Calculated properties

ordered Na₀.₅Li₀.₅MnS₂ in #25; SevenNet-l3i5 (machine-learned potential) (remark: not the ground state); bulk modulus: 43 GPa
ordered Ge₀.₂₅Si₀.₇₅O₂ in #5, Sn_Si (site 2 of 2), 1 in 6; PBEsol; lattice constant a: 7.166 Å; lattice constant b: 7.136 Å; lattice constant c: 7.093 Å; mean distance from the doped site to its 4 nearest neighbours: 1.925 Å; change in volume per atom: 3.711 %
silicon(IV) oxide, (0001)-oriented film, about 7 Å thick, with Se for the outermost O; LDA; ionization energy: 6.59 eV
AgHF2 in R-3m, (11-20) surface, 3.7 Å film; LDA (remark: doubtful: it includes the strain energy of another functional's geometry); surface energy: 0.28 J/m2